titanium disilicide (space group Fddd, no. 70), interstitial carbon atom, p(CH<sub>4</sub>) = p(H<sub>2</sub>) = 1 bar, assuming no compound formation
functional: r2SCAN
remark: not checked against measurements
log10 of the carbon solubility (atoms per host atom) at 100 °C: -34.0
log10 of the carbon solubility (atoms per host atom) at 400 °C: -16.5
log10 of the carbon solubility (atoms per host atom) at 800 °C: -8.1

gas-phase reaction InMe2(OMe) → InMe(OMe) + Me
functional: a collision-limit estimate on ωB97M-V//PBE0-D3(BJ)
remark: not checked against measurements
upper-limit estimate of log10(k<sub>∞</sub> / s⁻¹) at T = 200 °C: -10.7
upper-limit estimate of log10(k<sub>∞</sub> / s⁻¹) at T = 300 °C: -5.6
upper-limit estimate of log10(k<sub>∞</sub> / s⁻¹) at T = 400 °C: -2.0

ZrO<sub>2</sub> (polar orthorhombic Pca2₁) doped with Ba on 9.38% of the cation sublattice and charge-balanced by vacancies on 4.69% of O sites, zero stress, one Zr<sub>29</sub>Ba<sub>3</sub>O<sub>61</sub> SQS supercell, coherent switching path through the t-phase
functional: HSE06 on r2SCAN+rVV10 geometries
remark: not checked against measurements; the polar phase is strongly distorted; the tetragonal structure is distorted; the reversed state isn't stable
barrier for reaching the tetragonal structure: 5.7 meV per formula unit

the reaction HBr* → Br* + H* on Mo(321)
functional: rev-vdW-DF2
remark: the saddle is mainly another motion than the bond's breaking
transition-state Br–H bond length for the bond being broken: 1.46 Å
absolute value of the transition-state imaginary frequency, frozen slab: 309 1/cm
net adsorbate charge at the transition state from Bader analysis: 0.00 e
ZPE(TS) − ZPE(reactant state): -0.02 eV

clean α-Al<sub>2</sub>O<sub>3</sub>(0001), Cl atom (bonded to Al of the surface) of reacted GeCl4 (split into Cl3Ge (on Al and O) and Cl (on Al)), adsorbate coverage of 0.73 per nm²
functional: PBEsol ΔSCF on r2SCAN+rVV10 geometries
remark: not checked against measurements; other products may be lower
Cl 2p3/2 XPS chemical shift referenced to the Cl atom bonded to Ge in the free GeCl<sub>4</sub> molecule: -3.56 eV

amorphous InGaZnO<sub>4</sub> with a low mass density of 5.53 g cm⁻³, Zn atom (neighbours O at 1.94, 2.04 and 2.06 Å; nearest metal Ga at 2.76 Å; 1.94 Å from the defect) at an O vacancy (charge +1; the missing O was bonded to 1 Ga and 2 Zn; nearest metals Ga at 1.6 Å, Zn at 1.9 Å, Ga at 3.0 Å, Zn at 3.2 Å and Ga at 3.7 Å)
functional: r2SCAN
remark: a learned potential made the glass; this form is never the stable one in HSE06
N<sub>s</sub>↑ − N<sub>s</sub>↓ in the atom's PAW sphere: 0.073 electrons
p-orbital spin population in the atom's PAW sphere: 0.057 electrons
local d spin magnetization in the PAW sphere: 0.002 electrons

3C-gallium phosphide, native gallium interstitial, charge 0, spin 1/2, about Cs symmetry, nucleus: Ga with 4 P at 2.33 to 2.38 Å, 2.93 Å from the atom with the most spin
functional: DD-PBE0 on HSE06 geometries
remark: this charge is never the stable one; the state is in doubt; the isotropic part lacks core polarization
Fermi contact term for ⁶⁹Ga: 76.1 MHz
dipolar hyperfine coupling T(⁶⁹Ga) (A∥ = A<sub>iso</sub> + 2T): 0.75 MHz

Al(C<sub>2</sub>H<sub>5</sub>)(CH<sub>3</sub>)(ads) → Al(C<sub>2</sub>H<sub>5</sub>)(ads) + CH<sub>3</sub>(ads) on γ-TiAl(110) with Al termination
functional: harmonic transition-state theory on optB88-vdW//rev-vdW-DF2
remark: the same calculation in rev-vdW-DF2 missed its lab check on barriers; no saddle, as the path falls straight to the products; a reactant or product has no intact minimum
log10 of the backward rate constant in site⁻¹ s⁻¹ at 300 °C and unit coverages: 11.0

Al(NEt2)3 adsorbed on α-cristobalite SiO2(101) with 4.9 single silanols per nm², coverage 0.61 per nm², reacted: AlC12H31N3 (with H from the surface, on O)
functional: r2SCAN+rVV10
remark: this method missed its lab check; counts from the monomer, though the vapour can be largely dimers; other products may be lower
reactive adsorption energy relative to the gas-phase molecule (negative = exothermic): -3.31 eV

AlH<sub>2</sub>(N(CH<sub>3</sub>)<sub>2</sub>) on the Al-termination of RuAl(100)
functional: optB88-vdW//rev-vdW-DF2
remark: the same calculation in rev-vdW-DF2 missed its lab check
binding energy to the surface (negative if bound): -2.72 eV
formation energy w.r.t. Al(s) + CH<sub>4</sub>(g) + NH<sub>3</sub>(g) + H<sub>2</sub>(g): -0.57 eV

SiClBrI + Cl⁺ + 2e⁻ channel in the electron ionization of gas-phase SiCl<sub>2</sub>BrI
functional: r2SCAN-D4//ωB97X-D3(BJ)
remark: not checked against measurements
E<sub>th</sub> (thermochemical, 0 K): 17.37 eV

interstitial O<sub>2</sub> in a-In<sub>2</sub>O<sub>3</sub>, located by a void, where at net charge 0 it sits as triplet molecular O<sub>2</sub>, one end forming a 2.50 Å In–O bond and the other O free of metal bonds, electron chemical potential at the CBM, referred to gaseous O<sub>2</sub>
functional: HSE06
remark: a learned potential made the glass; not checked against measurements, and a related check on crystals missed; without dispersion; one site in one model
formation energy in charge state 0: 1.33 eV
formation energy in charge state -1: 0.26 eV

Tl-doped Si (Fd-3m, 7.7×10²⁰ cm⁻³, 1.56 at.% substitutional Tl), periodic arrangement of neutral dopant atoms, cell size and shape as in the undoped r2SCAN bulk
functional: r2SCAN
remark: the same calculation in HSE06 missed its lab check
rigid-band optical mass change on switching on spin-orbit coupling (undoped host at the same hole concentration): 2 %

substrate-free MoS<sub>2</sub> monolayer with sulfur vacancies on 1/16 of its top-face S sites and adsorbed SiHCl<sub>3</sub>, molecularly adsorbed at 0.72 per nm²
functional: RPBE-D3//r2SCAN+rVV10
remark: not checked against measurements
ΔE<sub>ads</sub> (negative means binding): -0.46 eV

trisilylamine adsorbed on bare Ta(110), coverage 0.81 per nm², reacted: split into Si3NH3 (on Ta) and 6 × H (on Ta), 6 Si-H bonds opened
functional: rev-vdW-DF2
remark: the same calculation in r2SCAN+rVV10 missed its lab check
reactive adsorption energy relative to the gas-phase molecule (negative = exothermic): -8.74 eV

Σ17 (223)[1-10] symmetric tilt grain boundary in fluorite CoSi2
functional: r2SCAN
remark: may include another fault beside the boundary; a lower structure may exist; may depend on the cell's size; the boundary is a wide layer
shortest Co–Co interatomic distance: 2.38 Å
nearest-neighbor Co-Si distance (shortest): 2.20 Å
shortest Si–Si interatomic distance: 2.30 Å

AlN(0001) with 75% NH<sub>2</sub> and 25% NH<sub>3</sub> on the top-layer Al sites, Al atom (bonded to 3 C, and to N of the surface) of intact adsorbed AlMe3, adsorbate coverage of 1.00 per nm²
functional: PBEsol ΔSCF on r2SCAN+rVV10 geometries
remark: not checked against measurements; the slab has an unscreened polarization field
Al 2p3/2 XPS binding energy relative to that of Al with 3 C neighbours in trimethylaluminium vapour: -3.10 eV

tetragonal P42/nmc ZrO<sub>2</sub> with Lu and Nb substituting 3.12% and 3.12% of the cations, respectively, fully relaxed Zr<sub>30</sub>LuNbO<sub>64</sub> supercell, one special quasi-random structure
functional: LDA
remark: the same calculation in r2SCAN+rVV10 missed its lab check
total energy relative to the ferroelectric orthorhombic phase (Pca21): 8.2 meV per formula unit

gas-phase reaction HfCl4 + HOSiH2OSiH2OH → Hf(OSiH2OSiH2OH)Cl3 + HCl, second reactant: a molecular model of a pair of neighbouring silanols; surface modeled: silica
functional: ωB97X-D3(BJ)
remark: the new group bends back onto the metal, which a surface may not allow
r_Hf–O (new bond in product 1): 1.93 Å
Mayer bond order of the new Hf-O bond in the first product: 1.04
r_H–O (new bond in product 1): 0.97 Å
Mayer bond order of the new H-O bond in the first product: 0.90
Hirshfeld partial charge on the Hf atom of the first product: 0.69 e

isolated system of one neutral boron atom and one neutral platinum atom, lowest potential curve found, separated-atom asymptote set to zero
functional: scalar-relativistic CCSD(T)
remark: not checked against measurements
interaction energy at a separation of 0.5 Å: 613.1 eV
interaction energy at a separation of 0.6 Å: 345.6 eV
interaction energy at a separation of 0.7 Å: 201.4 eV

solution-phase Si–Cl scission by HF (halogen-etched silicon model cluster SiH(SiH<sub>3</sub>)<sub>2</sub>–Cl, water as solvent), associative pathway, 3 additional explicit waters, etchant concentration 1 mol/L
functional: ωB97M-V/C-PCM//B3LYP-D4
remark: this method missed its lab check; the change with temperature is unreliable
log10(k<sub>Eyring</sub>/s⁻¹) per bond at 80 °C with 1 mol/L etchant: 6.0

polar orthorhombic (Pca21) HfO<sub>2</sub> with Lu on 12.5% of the cation sites and Nb on 12.5% of the cation sites, fully relaxed Hf<sub>24</sub>Lu<sub>4</sub>Nb<sub>4</sub>O<sub>64</sub> supercell, one special quasi-random structure
functional: HSE06
remark: not checked against measurements
lattice parameter a: 5.258 Å
lattice constant b: 5.040 Å
unit-cell parameter c: 5.073 Å

(0001) surface of β-Si<sub>3</sub>N<sub>4</sub> bearing 6.0 NH<sub>2</sub> and 6.0 NH per square nanometer, band of the bend of NH bonded to two Si (the lower in wavenumber of 2 such; 2 modes per cell) at the reacting site before the step N-H* + MoF6 → N-MoF5* + HF, computational cell 1.5 nm² in area
functional: r2SCAN+rVV10
remark: such values missed their lab check in r2SCAN+rVV10
intensity-weighted band center in the harmonic approximation: 777 1/cm

gaseous PbBr3⁻, singlet, anion of: lead tribromide
functional: ωB97X-D3(BJ)
energy of zero-point vibrations: 0.046 eV